Compound	System	Functional	Remark	Result
V_O with 2 added H near the a-HfO₂/a-In₃GaZn₂O₈ interface	d_int = 0.5 Å (in a-In₃GaZn₂O₈, from interface #1)	HISS	one site in one model; the passivant doesn't stay bonded at the defect; a nearby site is lower; a lower state of another sort isn't counted; includes a wider rearrangement of the stack; the same calculation in HSE06 missed its lab check	ε(+4/+2) − E_VBM, a-In₃GaZn₂O₈ 2.02 eV
missing O atom near the interface of amorphous Al₂O₃ with amorphous In₃GaZn₂O₈	d_int = 5.2 Å (in a-Al₂O₃, from interface #1)	HSE06	one site in one model; one charge is only metastable; a nearby site is lower; a lower state of another sort isn't counted; a lower structure may be missing; this method missed its lab check	ε(+2/+1) − E_VBM, a-In₃GaZn₂O₈ 3.89 eV; ε(+2/0) − E_VBM, a-In₃GaZn₂O₈ 3.52 eV